Simulation summary

LiScPb2O6 (R3) | DFT-r2SCAN | formation energy -1.89 eV atom⁻¹
Ag₉Zn₂ (#12) | DFT-r2SCAN | formation energy -0.01 eV atom⁻¹
C₂H₁₀N₂Se₅ (#18) | LAK (remark: doubtful: it includes the strain energy of another functional's geometry) | formation energy -0.07 eV atom⁻¹
MgNb₂Pt₉ (#123) | SOGGA (remark: doubtful: it includes the strain energy of another functional's geometry) | formation energy -0.67 eV atom⁻¹
InGaAl₂O₆ (#8) | DFT-r2SCAN | formation energy -2.52 eV atom⁻¹
PtS (#84) | AM05 (remark: doubtful: it includes the strain energy of another functional's geometry) | formation energy -0.37 eV atom⁻¹ [measured: PtS (cooperite, P42/mmc): formation enthalpy -81.6 kJ/mol]
Ca₂ZnWO₆ (#146) | DFT-PBEsol | formation energy -2.54 eV atom⁻¹
K₂In₃ (#139) | r2SCAN+D3(BJ)-ATM | formation energy -0.26 eV atom⁻¹
C6H28N6S6Sn2 (P-1) | DFT-PBEsol | formation energy -0.32 eV atom⁻¹
ZnGa₂GeO₆ (#187) | r2SCAN+D3(BJ) | formation energy -1.72 eV atom⁻¹
Hf₄PbC₂Se (#187) | TM (remark: doubtful: it includes the strain energy of another functional's geometry) | formation energy -1.02 eV atom⁻¹
HfTi5C4 (P3m1) | AM05 (remark: doubtful: it includes the strain energy of another functional's geometry) | formation energy -0.71 eV atom⁻¹
MgIrZn₂O₆ (#146) | MACE-MPA-0 (machine-learned potential) | formation energy -1.45 eV atom⁻¹
Mg₆S₄SeTe (#8) | r2SCAN+rVV10 (remark: doubtful: it includes the strain energy of another functional's geometry) | formation energy -1.51 eV atom⁻¹
CdInPS (R3m) | DFT (LDA) | formation energy -0.45 eV atom⁻¹
Ti2TlN (R3m) | DFT-r2SCAN | formation energy -1.06 eV atom⁻¹